DFT results

## AgCuPdSn (Pmn21)
PET-MAD-S 1.6 (machine-learned potential) results
bulk modulus: 106 GPa

## Pb3CdTe4 (#12), (100) slab, d_slab = 14.6 Å
HSE06@PBE results
computed smallest direct gap: 1.149 eV

## PbSi2Ge3 (#119), (100) slab, d_slab = 8.2 Å
PET-OMAD-S (machine-learned potential) results
surface energy: 0.77 J/m2

## Al3Co (#221), (111) slab, d_slab = 4.3 Å
DFT (LDA) results
density of states within about 0.2 eV of the Fermi level: 0.746 states/eV per atom